First-principles data

Compound & Symmetry & Case & Functional & Remark & Result \\
\hline
ScMn2Al5 & I4/mmm & +1.6% biaxial strain in the (001) plane, other dimensions held & GGA-PBEsol & - & net spin moment 0.00 Bohr magnetons per atom \\
Li2CdGe & Fm-3m & - & rVV10 & - & C44 36.63 GPa; ν (Hill average) 0.310 \\
Ba3Al2Se6 & I4/mmm & - & HSE & - & DOS within ~0.4 eV of EF 0.063 states/eV per atom \\
Nb₄RuAlC₂ & P6̄m2, no. 187 & - & RPA@r2SCAN & - & heat of formation -0.50 eV/atom \\
Hg6S5Se & C222 & on the lattice of Cd6S5Se & HSE & - & calculated VBM–CBM gap 0.29 eV \\
As₃SeS₂Cl₃ & P1, no. 1 & ordered P1 structure with 33% unlike-atom pairs & HISS & doubtful: it includes the strain energy of another functional's geometry & ΔE relative to the R3 configuration 31.98 meV/atom \\
C₆H₂F₄O₂ & P2₁/c, no. 14 & at p = 1 GPa & HSE06+D3 & - & calculated VBM–CBM gap 4.32 eV \\
wurtzite magnesium monosulfide & - & - & HSE12s & - & calculated minimum direct band gap 4.606 eV \\